Calculated properties

At the DFT-HSE06 level, near-interfacial oxygen vacancy in the HfSiO4/Si(001) system (lower Si(001)/HfSiO4 interface (no. 2), 7.4 Å into the amorphous HfSiO4, site bonded to 1 Hf + 1 Si) (remark: one site in one model; not converged with the cell's size; a lower structure may be missing; this method missed its lab check) shows an energy of the +2/0 charge transition level above the valence-band maximum of silicon of 0.29 eV, a trap level depth E_c − E_t for the +2/0 transition, relative to E_c of silicon of 0.84 eV, an ε(+2/0) − E_VBM, a-HfSiO4 of 3.43 eV and an E_C − E_t (+2/0, a-HfSiO4) of 2.47 eV.

According to HSE06-D3(BJ)//r2SCAN+rVV10, the reaction Zr(NMe2)4 → Zr(NMe2)3* + NMe2* (dissociative adsorption) on monoclinic ZrO2(-111), bare (in-plane supercell area of 1.33 nm²) (remark: other bonds change too) has a theoretical HOMO–LUMO gap of the thin slab with adsorbed reaction products (including surface states) of 3.17 eV.

At the CCSD(T)//ωB97X-D3(BJ) level, the gas-phase proton-transfer reaction MoO2Cl2 + CH3CH2OH → MoO2(CH3CH2O)Cl + HCl (remark: the same calculation in ωB97M-V missed its lab check on activation energies; its basis overbinds saddles with such heavy atoms, so the barrier is probably too low) shows an enthalpy barrier at 298 K with respect to the free reactants on the singlet potential energy surface of 19.1 kJ/mol.

According to ωB97M-V/C-PCM//B3LYP-D4, Si-Si bond cleavage by aqueous HF in the SiF3-Si(SiH3)2GeH3 cluster model of SiGe (3 additional explicit water molecules, 1 M etchant, associative mechanism) (remark: this method missed its lab check; the change with temperature is unreliable; B3LYP-D4 and ωB97M-V disagree, so the saddle may be misplaced) has a base-10 logarithm of the per-bond Eyring rate in s⁻¹ at 80 °C and an etchant concentration of 1 mol L⁻¹ of -5.5.

At the r2SCAN+rVV10 level, an antiparallel bilayer of GaSe-type AlS on GaS in AbbA CbbC stacking (atomic planes listed from the bottom, A/B/C for anions, layers strained to share one in-plane unit cell) (remark: not checked against measurements) shows an E_rel vs. AbbA BaaB stacking of 3.75 meV per unit cell, an interlayer spacing d (between the facing atomic planes) of 3.232 Å, a Δφ (electrostatic potential in vacuum, above minus below) of 38.8 mV, a rigid-layer shear mode frequency of 17.3 cm-1, an interlayer breathing frequency ω_LB in the rigid-layer model of 33.0 cm-1 and a net electron gain of the top layer from the bottom layer of -0.96 ×10¹² cm⁻².

According to RPBE//rev-vdW-DF2, SiH2SiH2 adsorbed on a silicon-terminated Mo3Si(110) slab precovered with 17.7 fluorine atoms per nm² (in-plane cell area 1.35 nm²) (remark: the same calculation in rev-vdW-DF2 missed its lab check on clean surfaces; the surface itself rearranges; only a state on top of the layer, and a chemisorbed one may have been missed) has an E_f (vs. SiH4(g), H2(g)) of 2.19 eV.

At the HSE06 on r2SCAN geometries level, an O atom (of a hydroxyl; neighbours In at 2.08 Å (which has 5 O), In at 2.32 Å (6 O), In at 2.39 Å (6 O); H at 1.013 Å; 1.01 Å from the defect) at interstitial H (charge +1; as a hydroxyl; nearest metals Zn at 2.5 Å, In at 2.6 Å, In at 2.6 Å, In at 2.7 Å and In at 3.1 Å) in amorphous oxide of In and Zn in the atomic ratio 1:1 (remark: such values missed their lab check; a learned potential made the glass; includes a lasting rearrangement of the glass) shows an electric quadrupole coupling constant C_Q of the O-17 nucleus of 3.98 MHz and a quadrupolar asymmetry parameter η_Q of 0.63.

According to PBEsol on rescaled r2SCAN geometries, a free-standing (11-20) nanofilm (thickness 1.13 nm) of MoP [#187] (slab of 7 atomic layers, ordered F adlayer (5.6 atoms/nm²) on the top surface, 300 K, transport along [1-100]) (remark: not checked against measurements; functionals differ widely on its moments) has a ballistic electrical conductance per unit transverse length of 3.10 G₀/nm, a ballistic conductance per unit cross-sectional area of 0.214 ×10¹⁵ S/m², an area-normalized ballistic conductance relative to bulk of 0.344 and a σ/σ_bulk in the constant relaxation time approximation with τ = τ_bulk of 0.0884.

According to transition-state theory with Eckart tunneling on ωB97M-V//ωB97X-D3(BJ), the gas-phase proton-transfer reaction HfCl2I2 + HI → HfClI3 + HCl (remark: this method missed its lab check on rates) has a log10 of the per-collision reaction probability at 100 °C in the high-pressure limit of -10.4, a log10 of the per-collision reaction probability at 200 °C in the high-pressure limit of -9.0, a log10 of the per-collision reaction probability at 300 °C in the high-pressure limit of -8.1 and a log10 of the per-collision reaction probability at 400 °C in the high-pressure limit of -7.4.

According to PBEsol ΔSCF on r2SCAN geometries, Si on Y's site next to a vacancy of O in cubic Y2O3 [Ia-3] (charge +1, on the Y site with 6 O at 2.25 to 2.33 Å, atom: Si with 3 O at 1.73 to 1.74 Å, part of the defect) (remark: such values missed their lab check; the frozen core may make Si's shifts 10 to 20% too large) has a Si 2p binding energy minus that of silicon substituting for yttrium in charge state +1 of -1.29 eV.

At the ωB97M-V//ωB97X-D3(BJ) level, the product complex for the gas-phase ligand-exchange reaction GeH2(CH3)2 + Al(CH3)3 → GeH(CH3)3 + AlH(CH3)2 (total electron spin 0) (remark: not checked against measurements) shows a relative enthalpy at 298 K (vs. separated reactants) of -19.1 kJ/mol.

At the CCSD(T)//ωB97X-D3(BJ) level, the gas-phase dissociation Mo(allyl)2 → Mo(allyl) + allyl (remark: not checked against measurements; a ground state's spin is unsure) shows a ΔE_diss(0 K) of 3.28 eV.

At the r2SCAN on HSE06 geometries level, a copper substitutional on lanthanum in hexagonal La2O3 [#164] (charge -1, spin 1/2, about Cs symmetry, nucleus: La with 7 O at 2.36 to 2.82 Å, 4.03 Å from the atom with the most spin, mean of 2 alike) (remark: hardly checked against measurements for such a metal; the isotropic part lacks core polarization) shows an isotropic HFCC for lanthanum-139 of 12.1 MHz and an anisotropic ¹³⁹La hyperfine coupling constant b (A∥ = a + 2b) of 2.57 MHz.

According to r2SCAN+rVV10, the band of the rock of CH3 bonded to C (mixed with the Ru-O stretch of O bonded to C and Ru; skeletal bend at C bonded to two C, O and Ru; the lower in wavenumber of 2 such; one mode per cell) at the reacting site after the step Cu(acac)2 → Cu(acac)* + acac* on clean Ru(0001) (in-plane cell area of 1.0 nm²) (remark: such values missed their lab check in r2SCAN+rVV10; the product may have lower forms) has a band position (harmonic approximation) of 556 cm-1 and a harmonic frequency with H replaced by D of 500 cm-1.

According to rev-vdW-DF2, HCHO(ad) → CH2(ad) + O(ad) on EtCp/Mo(110) (EtCp precoverage 2.3 × 10¹⁴ cm⁻²) (in-plane cell area 1.75 nm²) (remark: this method missed its lab check on clean surfaces' barriers; the clean surface's cell may differ in width) has a ΔΔE_TS (covered − clean, each vs. gas phase) of 0.11 eV.

According to DD-PBE0, an O vacancy in amorphous In-Ga-Zn oxide (In:Ga:Zn = 4:2:3) (remark: a learned potential made the glass; not checked against measurements) has a σ_sites of the minimum single-hop vacancy hopping barrier, q = +2 of 0.28 eV.